Calculated properties

copper dialuminide (CuAl₂) in I4/mcm, Fᵢ-V(Cu) associate, in a hole beside the vacant site
functional: DFT-PBEsol
remark: not checked against measurements
formation energy relative to that of another arrangement of the same pair: -0.09 eV
formation energy relative to that of F's most stable site (extreme Cu-rich limit, where a native defect costs no energy): 1.41 eV
formation energy relative to that of F's most stable site (extreme Al-rich limit, where a native defect costs no energy): 0.52 eV
formation energy relative to that of F's most stable site (chemical potentials midway between their two extremes): 0.97 eV

calcium monosilicide (CaSi) in Cmcm, Oᵢ-V(Ca) associate, in a hole beside the vacant site
functional: DFT-r2SCAN
remark: not checked against measurements
formation energy relative to that of another arrangement of the same pair: -0.47 eV
formation energy relative to that of O's most stable site (extreme Ca-rich limit, where a native defect costs no energy): 3.17 eV
formation energy relative to that of O's most stable site (extreme Si-rich limit, where a native defect costs no energy): 0.04 eV
formation energy relative to that of O's most stable site (chemical potentials midway between their two extremes): 1.33 eV